Simulation summary

formula & space group & case & functional & remark & surface energy σ [J/m2] & experimental value \\
\hline
Ti$_{4}$NbN$_{5}$(001) surface & #71 & 15.2 Å film & DFT-PBE & - & 2.5 & - \\
HfTaNbC$_{3}$(11$\bar{2}$0) surface & #156 & 9.5 Å film & DFT-r2SCAN & doubtful: it includes the strain energy of another functional's geometry & 3.6 & - \\
wurtzite gallium phosphide(10$\bar{1}$0) surface & #186 & 6.6 Å film & rSCAN & - & 0.8 & GaP (zinc-blende, F-43m): surface energy 1.9 J/m² ((110) face) \\
TaSiC$_{2}$(11$\bar{2}$0) surface & #156 & 6.4 Å film & DFT-PBE & doubtful: it includes the strain energy of another functional's geometry & 2.0 & - \\
ordered AlAs$_{0.5}$Sb$_{0.5}$(11$\bar{2}$0) surface & #156 & 4.2 Å film & MACE-MPA-0+D3(BJ) (machine-learned potential) & - & 0.7 & - \\
L10 PdAu(110) surface & - & 12.0 Å film & PET-MAD-S 1.6 (machine-learned potential) & - & 1.4 & - \\
Co3Al4 & C2/m & (001) surface, 13.5 Å film & DFT-PBEsol & - & 1.9 & - \\
monoclinic lithium metaborate(010) surface & - & 6.6 Å film & DFT-PBEsol & - & 0.6 & - \\
ordered Zr$_{0.2}$Ti$_{0.8}$N(001) surface & #71 & 7.6 Å film & optB88-vdW & doubtful: it includes the strain energy of another functional's geometry & 3.1 & - \\
LiTi2O4 & Imm2 & (010) surface, 6.0 Å film & DFT-PBEsol & - & 0.9 & - \\
GeSi2C2Sn & P3m1 & (11-20) surface, 5.2 Å film & DFT-PBE & doubtful: it includes the strain energy of another functional's geometry & 0.9 & - \\
NaLiCl2 & P4/mmm & (110) surface, 10.7 Å film & PET-OMAD-S+D3(BJ) (machine-learned potential) & - & 0.3 & - \\